Simulation summary

Pb₃TeO₆ in R3̄ / r2SCAN / electron density of states mass: 1.7 m_e / effective density of conduction states at 300 K: 5.3e+19 per cm³ / distance to the next conduction band: 0.45 eV / hole mass: 1.8 m_e / hole density of states mass: 5.6 m_e / effective density of valence states at 300 K: 3.3e+20 per cm³
Na₄FeIn₃O₈ in R3̄m / r2SCAN+U / electron density of states mass: 0.65 m_e / effective density of conduction states at 300 K: 1.3e+19 per cm³ / distance to the next conduction band of its spin: 0.15 eV / hole mass: 2.8 m_e / hole density of states mass: 5.3 m_e / effective density of valence states at 300 K: 3e+20 per cm³
BaCd2Ti2O7 in Imm2 / r2SCAN / electron density of states mass: 0.74 m_e / effective density of conduction states at 300 K: 1.6e+19 per cm³ / distance to the next conduction band: 0.50 eV / hole mass: 5.2 m_e / hole density of states mass: 12 m_e / effective density of valence states at 300 K: 1.1e+21 per cm³
C₇H₇ClCuNO₂ in P2₁/c / r2SCAN+rVV10 / electron density of states mass: 8.6 m_e / effective density of conduction states at 300 K: 6.4e+20 per cm³ / distance to the next conduction band: 0.00 eV / hole mass: 45 m_e / hole density of states mass: 15 m_e / effective density of valence states at 300 K: 1.4e+21 per cm³
Tl₂PbMo₂O₈ in R3̄m / r2SCAN / electron density of states mass: 5.7 m_e / effective density of conduction states at 300 K: 3.4e+20 per cm³ / distance to the next conduction band: 0.00 eV / hole mass: 2.2 m_e / hole density of states mass: 5.9 m_e / effective density of valence states at 300 K: 3.6e+20 per cm³
Li₂PtS₂ in Immm / r2SCAN / electron density of states mass: 1.3 m_e / effective density of conduction states at 300 K: 3.6e+19 per cm³ / distance to the next conduction band: 2.34 eV / hole mass: 0.95 m_e / hole density of states mass: 0.96 m_e / effective density of valence states at 300 K: 2.3e+19 per cm³
C₆H₁₂Br₂N₄NiO₂ in P2₁/c / r2SCAN+rVV10 / electron density of states mass: 12 m_e / effective density of conduction states at 300 K: 1.1e+21 per cm³ / distance to the next conduction band of its spin: 0.83 eV / hole mass: 30 m_e / hole density of states mass: 15 m_e / effective density of valence states at 300 K: 1.4e+21 per cm³
Li₄AgCrCl₈ in Cmmm / r2SCAN+U / electron density of states mass: 4.4 m_e / effective density of conduction states at 300 K: 2.3e+20 per cm³ / distance to the next conduction band of its spin: 0.03 eV / distance to the conduction bottom of the other spin: 1.28 eV / hole mass: 2.3 m_e / hole density of states mass: 6.6 m_e